Calculated properties

When an O dangling bond backed by a single Hf near the interface of amorphous HfO2 deposited on monolayer WSe2 (1.2 Å into the amorphous HfO2 from interface 1, total charge 0, reaction: O-H → bare O + H on a nearby anion) is calculated with HISS + transition-state theory with a kT/h prefactor (remark: one path at one site in one model; the atom ends bonded to another, not bare; not checked against measurements), the log10 of the ZPE-corrected reverse rate constant in s⁻¹ at 125 °C is 6.3 and the log10 of the ZPE-corrected reverse rate constant in s⁻¹ at 400 °C is 9.3. When an O vacancy near the interface of HfSiO4 on Si(001) (0.4 Å into the amorphous HfSiO4 from interface 1, the upper (001) face of Si against HfSiO4, total charge +2, reaction: H in the O vacancy + H on a nearby anion → the vacancy + H2) is calculated with HISS + transition-state theory with a kT/h prefactor (remark: one path at one site in one model; not checked against measurements), the log10 of the ZPE-corrected reverse rate constant in s⁻¹ at 125 °C is 4.3 and the log10 of the ZPE-corrected reverse rate constant in s⁻¹ at 400 °C is 8.1. When a dangling bond on an As atom bonded to two Ga atoms and one In atom close to the In0.5Ga0.5As(110)/Al2O3 interface (1.1 Å into the In0.5Ga0.5As from interface 2, the lower (110) face of In0.5Ga0.5As against Al2O3, total charge -1, reaction: As-H + H in a bond of the channel → bare As + H2) is calculated with HSE06 + transition-state theory with a kT/h prefactor (remark: one path at one site in one model; the bonds that change differ from those named; the products have a lower arrangement; not checked against measurements), the log10 of the ZPE-corrected reverse rate constant in s⁻¹ at 125 °C is -5.1 and the log10 of the ZPE-corrected reverse rate constant in s⁻¹ at 400 °C is 2.5. When a silicon dangling bond backed by two Si and one Ge near the interface of SiO2 on Si0.75Ge0.25(110) biaxially strained to Si (0.8 Å into the Si0.75Ge0.25 from interface 2, total charge 0, reaction: Si• + H2O → Si-OH + H) is calculated with LC-ωPBE + transition-state theory with a kT/h prefactor (remark: one path at one site in one model; the bonds that change differ from those named; the released atom ends up bonded, not free; an end point may not be fully relaxed; not checked against measurements), the log10 of the ZPE-corrected reverse rate constant in s⁻¹ at 125 °C is 7.9 and the log10 of the ZPE-corrected reverse rate constant in s⁻¹ at 400 °C is 10.2. We ran r2SCAN+rVV10 + transition-state theory with a kT/h prefactor on near-interface trivalent silicon (two Si back bonds, one O back bond), SiO2 on Si(001) (1.2 Å into the Si from interface 1, total charge 0, reaction: Si-H + HCl → Si-Cl + H2) (remark: one path at one site in one model; not checked against measurements) and found that its log10 of the ZPE-corrected reverse rate constant in s⁻¹ at 125 °C is -16.3 and its log10 of the ZPE-corrected reverse rate constant in s⁻¹ at 400 °C is -4.1. When a regular As-As bond near the Al2O3/As-terminated GaAs(001) interface (1.5 Å into the GaAs from interface 2, the lower As-terminated (001) face of GaAs against Al2O3, total charge 0, reaction: As-As + H2O → As-OH + H-As) is calculated with HSE06 + transition-state theory with a kT/h prefactor (remark: one path at one site in one model; may include a change elsewhere in the stack; not checked against measurements), the log10 of the ZPE-corrected reverse rate constant in s⁻¹ at 125 °C is -6.2 and the log10 of the ZPE-corrected reverse rate constant in s⁻¹ at 400 °C is 1.9. When an O DB with two Al back bonds near the amorphous Al2O3/monolayer MoS2 interface (1.7 Å into the amorphous Al2O3 from interface 1, total charge 0, reaction: O-H + H′2 → O-H′ + HH′) is calculated with HSE06+D3(BJ) + transition-state theory with a kT/h prefactor (remark: one path at one site in one model; an end point may not be fully relaxed; not checked against measurements), the log10 of the ZPE-corrected reverse rate constant in s⁻¹ at 125 °C is -0.6 and the log10 of the ZPE-corrected reverse rate constant in s⁻¹ at 400 °C is 5.1. We ran RPBE + transition-state theory with a kT/h prefactor on near-interface O vacancy in HfO2/Si(001) (1.0 Å into the amorphous HfO2 from interface 2, the lower (001) face of Si against HfO2, total charge 0, reaction: the O vacancy + H2 → 2 H on its cations) (remark: one path at one site in one model; the H2 is bound to the site; may include a change elsewhere in the stack; not checked against measurements) and found that its log10 of the ZPE-corrected reverse rate constant in s⁻¹ at 125 °C is 0.2 and its log10 of the ZPE-corrected reverse rate constant in s⁻¹ at 400 °C is 5.7.